With G0W0@r2SCAN, we obtain for lithium borocarbide (No. 194) a theoretical difference between the direct and fundamental G0W0 band gaps without excitonic effects of 0.34 eV.
Calculations on AlCrF6 (Fm-3m) with PET-OMat corrected by r2SCAN, by classical dynamics yield a linear expansion coefficient α$_{L}$ averaged over 300–800 K of 20.2 ×10⁻⁶ K⁻¹.
Calculations on Bi5ScO9 (Cm) with HSE06 hybrid DFT yield a theoretical minimum direct energy gap of 2.35 eV.
Calculations on C$_{2}$H$_{6}$TeSBr$_{4}$ (No. 2) with r2SCAN+rVV10 yield a theoretical band gap E$_{g}$ of 2.13 eV.
Calculations on SiSb (No. 187) with HSE06 hybrid DFT yield a theoretical minimum direct energy gap of 2.23 eV.
Calculations on Sr$_{2}$P$_{2}$S$_{6}$ (No. 14) with HSE06 hybrid DFT yield a theoretical minimum direct energy gap of 4.26 eV.
With r2SCAN+DMFT at 600 K with a fixed double counting, we obtain for TiNiCu (No. 107) a magnetic-ion character at the poorer band edge in DMFT, set to 0 if gapless or if a wide band determines the gap of 0.00 %.
Calculations on Fe$_{2}$O(SO$_{4}$)$_{2}$ (No. 12) with r2SCAN+U yield a theoretical minimum direct energy gap of 2.81 eV.
Calculations on BaNi2Zn9 (I41/amd) with r2SCAN meta-GGA yield a mass per unit volume of 7.39 g/cm^3, an energy relative to the most stable decomposition products of 25 meV atom⁻¹, a cohesive energy of 2.27 eV atom⁻¹ and an electronic DOS g(E$_{F}$) of 0.56 per eV per atom.
Calculations on BaSe2O5 (P21/c) with derived from r2SCAN and from diffusion Monte Carlo on cohesion (with LDA's fixed nodes) yield a cohesive energy density (CED) from diffusion quantum Monte Carlo of 0.251 eV/Å³.
With HSE06 hybrid DFT, we obtain for half-Heusler TiPtGe (F-43m) a heat of formation of -1.02 eV atom⁻¹.
Calculations on NiGaSn (No. 216) with r2SCAN meta-GGA yield a bulk modulus B of 109 GPa.